Calculated properties

At the r2SCAN level, Ag2CdGeTe4 (I-42m) shows a mass density of 5.863 g/cc, an avg. NN distance rNN of 2.693 angstrom, a cell parameter a of 6.361 angstrom, a c lattice constant of 12.76 angstrom and a ⟨d⟩ from the Ge site to its 4 NNs of 2.626 angstrom.

According to r2SCAN, Cd2Mg4SOTe4 (C2, monoclinic) (remark: without LO-TO splitting) has a highest phonon wavenumber at q = 0 (without LO–TO splitting) of 486 cm^-1.

According to WC, CaLaRh2 (Fm-3m, cubic) has a N(E) within ~0.2 eV of EF of 0.510 states/eV per atom and an average electron speed at the Fermi level of 5.363 10⁵ m/s.

At the HSE06+BSE level, H4PbNCl3 (R3, rhombohedral) (+1.12% [1-100]/[0001] shear strain) shows a real part of the complex refractive index at 589 nm with excitonic effects of 2.264.

According to LDA, GaGeTe (C2/m, monoclinic) ([100] axis strained uniaxially by +1.5%) has a V/N of 26.8 A^3/atom.

At the r2SCAN level, AgAlS2 (Pna21) shows a cell parameter a of 6.597 angstrom, a unit-cell parameter b of 8.006 angstrom, a c lattice constant of 6.456 angstrom, a mass density of 3.876 g/cc, an avg. NN distance rNN of 2.324 angstrom and a smallest first-neighbour distance of sulfur of 2.249 angstrom. Experiment gives AgAlS2 (chalcopyrite, I-42d) a density of 3.94 g/cm³.

According to PBEsol, ZrO2 (P42/nmc, tetragonal) (+1.5% [100]/[001] shear strain) has a lowest zone-centre optic mode frequency (negative when imaginary) of 118.7 cm^-1, a Tr(κL)/3 at 300 K of 5.536 W/mK, a κph(300 K) perpendicular to the c axis of 6.165 W/mK, a lattice thermal conductivity parallel to c (300 K) of 4.276 W/mK and a direction-averaged lattice contribution to the thermal conductivity at 300 K with every element isotopically pure of 5.556 W/mK. In the lab, unstrained ZrO2 (tetragonal (Y-TZP), P42/nmc) shows a thermal conductivity of 3 W/(m K) (ceramic, yttria-stabilised). In the lab, unstrained ZrO2 (tetragonal, P42/nmc) shows a thermal conductivity of 3 W/(m K) (ceramic, yttria-stabilised (Y-TZP)).

At the r2SCAN level, Li2InGaSe4 (I-4, tetragonal) (external pressure of 4.5 GPa) shows a cell parameter a of 5.703 angstrom, a c lattice constant of 11.06 angstrom, a mass density of 4.747 g/cc, an avg. NN distance rNN of 2.411 angstrom, a smallest first-neighbour distance of indium of 2.554 angstrom and a longest In bond length in the first coordination shell of 2.554 angstrom.